Computed values

Within harmonic transition-state theory on r²SCAN+rVV10//rev-vdW-DF2, the reaction AlH2(Cp)* → AlH(Cp)* + H* on Al-terminated γ-TiAl(110) (remark: the same calculation in rev-vdW-DF2 missed its lab check on barriers; a bond is so stretched that an adsorbate may be little more than its pieces; the saddle has no imaginary mode on a rigid slab; the path may not begin at the reactant's pose; the slab's lower magnetic state isn't used) is found to have a log₁₀ of the forward rate constant kf (s⁻¹) at 200 °C of 10.5, a log₁₀ of the forward rate constant kf (s⁻¹) at 300 °C of 10.9 and a log₁₀ of the forward rate constant kf (s⁻¹) at 400 °C of 11.2.
gaseous TiMe2 (name: dimethyltitanium) was studied in binary-encounter-Bethe (BEB) theory on Hartree-Fock orbitals with an ωB97M-V threshold (remark: not checked against measurements; Hartree-Fock's electronic state may differ from DFT's), where its Maxwellian-averaged ionization rate coefficient at an electron temperature of 2 eV equals 6.9e-16 m³/s, its Maxwellian-averaged ionization rate coefficient at an electron temperature of 3 eV equals 3.9e-15 m³/s, its Maxwellian-averaged ionization rate coefficient at an electron temperature of 5 eV equals 2e-14 m³/s and its Maxwellian-averaged ionization rate coefficient at an electron temperature of 10 eV equals 8.7e-14 m³/s.
Within r²SCAN+rVV10//rev-vdW-DF2, the HI/TiSi(210) adsorption system (Si-terminated surface, crystal axes chosen so that b < c < a) (remark: the same calculation in rev-vdW-DF2 missed its lab check on binding energies) is found to have a harmonic ΔG_ads at 200 °C, 10 Pa of 0.40 eV, a harmonic ΔG_ads at 300 °C, 10 Pa of 0.62 eV and a harmonic ΔG_ads at 400 °C, 10 Pa of 0.83 eV.
Within LAK on r²SCAN geometries, an In atom (bonded to 6 O at 2.10 to 2.60 Å) in amorphous InGaZnO_x (In/Ga/Zn molar ratio 2/1/2) (defect-free, quenched sample 3) (remark: such values missed their lab check, which had only other elements; a learned potential made the glass; the sign means little, as η is near 1) is found to have an indium-115 quadrupolar coupling C_Q of -115 MHz.
PH2 adsorbed on Al/Ni-terminated NiAl(110) was studied in RPBE//rev-vdW-DF2 (remark: the same calculation in rev-vdW-DF2 missed its lab check), where its formation energy w.r.t. PH3(g) + H2(g) equals -0.47 eV.
gaseous AlH(NMe2)2 (name: bis(dimethylamido)hydridoaluminium) was studied in B2GP-PLYP-D3(BJ)//ωB97X-D3(BJ) (remark: not checked against measurements; the ion is at best metastable), where its EA_ad equals -0.26 eV and its VDE (anion) equals 0.72 eV.
a pair of neutral Ca and Tl atoms in vacuum (lowest electronic state found, spin-unrestricted) was studied in scalar-relativistic r²SCAN, where its net number of unpaired electrons at 0.7 Å equals 3, its net number of unpaired electrons at 0.8 Å equals 3, its net number of unpaired electrons at 0.9 Å equals 1, its net number of unpaired electrons at 1 Å equals 1, its net number of unpaired electrons at 1.1 Å equals 1 and its net number of unpaired electrons at 1.2 Å equals 1.
Within r²SCAN, V_O in an Mo(110)/a-SiO2/Mo(110) stack with 1.8 extra O atoms per nm² (6.1 Å from the electrode's outer plane at interface 2, in the amorphous SiO2, at a site bonded to 2 Si, 8.9×10¹³ per cm²) (remark: one site in one model; includes a wider rearrangement of the stack; not checked against measurements) is found to have a formation energy with EF at the electrode Fermi level, relative to O2 molecules of 4.98 eV and an O scavenging energy with the electrode interior taking up this site's O interstitially (negative = energy gain) of 4.01 eV.
Within harmonic transition-state theory on rev-vdW-DF2, the dissociation of adsorbed WO2Br2 into adsorbed WO2Br and Br on W(110) (remark: this method missed its lab check on barriers; a bond is so stretched that an adsorbate may be little more than its pieces) is found to have a log₁₀ of the forward rate constant kf (s⁻¹) at 200 °C of 8.9, a log₁₀ of the forward rate constant kf (s⁻¹) at 300 °C of 9.6 and a log₁₀ of the forward rate constant kf (s⁻¹) at 400 °C of 10.0.
Within transition-state theory with Eckart tunneling on r²SCAN-D4//ωB97X-D3(BJ), the gas-phase reaction Ru(C2H5)Cp(CO) + Si(CH3)(OSiH3)3 → Ru(Si(OSiH3)3)(C2H5)(CH3)Cp(CO) (second reactant: a molecular model of a methyl; surface modeled: a low-k organosilicate) (remark: not checked against measurements; another of the model's groups binds in the highest saddle, which may lie too low; part of the path wasn't followed, so the barrier may be higher) is found to have a base-10 logarithm of the limiting high-pressure rate constant k∞ in cm³ molecule⁻¹ s⁻¹ at 100 °C of -27.0, a base-10 logarithm of the limiting high-pressure rate constant k∞ in cm³ molecule⁻¹ s⁻¹ at 200 °C of -24.9, a base-10 logarithm of the limiting high-pressure rate constant k∞ in cm³ molecule⁻¹ s⁻¹ at 300 °C of -23.6 and a base-10 logarithm of the limiting high-pressure rate constant k∞ in cm³ molecule⁻¹ s⁻¹ at 400 °C of -22.6.
Within HSE06 on r²SCAN geometries, an O atom (bonded to 2 In and 2 Zn; 2.62 Å from the defect) at interstitial H (charge -1; as a hydroxyl; nearest metals Zn at 2.4 Å, Zn at 2.5 Å, Zn at 2.5 Å, Zn at 2.5 Å and Zn at 2.6 Å) in amorphous indium-zinc oxide (1:5 In:Zn) (remark: such values missed their lab check; a learned potential made the glass; it may ionize in a larger cell; metals trap two of the electrons, and in HSE06 such forms are almost never as stable as charge +1) is found to have a ¹⁷O quadrupolar coupling constant C_Q of 3.60 MHz.
The reaction Mo(MeCp)(CO)2(NO) → Mo(MeCp)(CO)(NO)* + CO (Mo(MeCp)(CO)2(NO) = dicarbonyl(methylcyclopentadienyl)(nitrosyl)molybdenum) at a full inhibitor layer of bis(dimethylamino)dimethylsilane (bound by SiMe2(NMe2)2 + H* → SiC4H12N* + C2H7N; 1.8 per nm²) on a-Al2O3 with a surface OH coverage of 7.2 per nm² (1.11 nm² cell) was studied in r²SCAN+rVV10 (remark: not checked against measurements; an unconfirmed saddle; one patch of a glass that a learned potential made; the slab has a lower form), where its TS energy relative to separated reactants equals 1.35 eV, its ΔE‡ (from the adsorbed state) equals 2.00 eV and its transition-state destabilization by the inhibitor (positive if raised), inhibited minus uninhibited surface at their respective best sites equals 1.25 eV.